Simulation summary

* NdCr19O48 in R3, temperature: 150: r2SCAN+U (remark: without scattering by spins) lattice thermal conductivity in its best direction at 150 K by the Boltzmann equation in r2SCAN+U 1.33 W/(m K), mean lattice thermal conductivity with one isotope of each element at 150 K by the Boltzmann equation in r2SCAN+U 1.23 W/(m K), lattice thermal conductivity along a at 150 K by the Boltzmann equation in r2SCAN+U 1.33 W/(m K), lattice thermal conductivity along b at 150 K by the Boltzmann equation in r2SCAN+U 1.33 W/(m K), lattice thermal conductivity along c at 150 K by the Boltzmann equation in r2SCAN+U 1.03 W/(m K)